Computed values

Task: estimate the r²SCAN result for orthorhombic YFe in Pnma.
Answer: maximum ρλ over the transport axes 80.5 ×10⁻¹⁶ Ω m²

Q: What does r2SCAN+rVV10 give for monoclinic C<sub>10</sub>H<sub>22</sub>Cl<sub>4</sub>N<sub>2</sub>Pt in P2<sub>1</sub>/c?
A: The m<sub>e</sub>* (DOS) is 6.3 m0, the effective density of states in the conduction band at room temperature is 4e+20 per cm³, the spacing of the two lowest CBs is 0.02 eV, the hole density-of-states effective mass is 18 m0, the valence band effective density of states N<sub>v</sub> at room temperature is 1.8e+21 per cm³ and the energy separation ΔE to the next valence band is 0.00 eV.

Task: estimate the r²SCAN result for ScAgAl2 in Pnma.
Answer: C11 152 GPa, C12 55.2 GPa, C13 67.7 GPa, C22 166 GPa, C23 61.5 GPa and C33 166 GPa

Task: estimate the r²SCAN result for tetragonal HoBi(AsO<sub>4</sub>)<sub>2</sub> in I-4m2.
Answer: minimum As–O interatomic distance 1.69 Å, minimum Ho–O interatomic distance 2.32 Å and minimum Bi–O interatomic distance 2.36 Å